First-principles data

| Crystal | Space group | experiment | Method | Density [g/cm³] | Energy above competing phases [meV/atom] | Cohesive energy [eV/atom] |
|---|---|---|---|---|---|---|
| magnesium aluminum oxide (MgAl₂O₄) | Cm, no. 8 | MgAl2O4 (Fd-3m): cohesive energy 6.101 eV per atom; MgAl2O4 (spinel, Fd-3m): density 3.6 g/cm³ (296 K) | r2SCAN meta-GGA | 3.58 | 8 | 6.14 |
| lithium indate (LiInO₂) | Fd3̄m, no. 227 | - | r2SCAN+rVV10 | 5.86 | 29 | 4.46 |